Simulation summary

compound  case  method  remark  quadrupole coupling C_Q of ¹¹⁵In [MHz]  field-gradient asymmetry η
amorphous-phase InGaZnO4  In atom (bonded to 5 O at 2.02 to 2.40 Å), defect-free, quenched sample 8  r²SCAN  such values missed their lab check, which had only other elements; a learned potential made the glass  308  0.29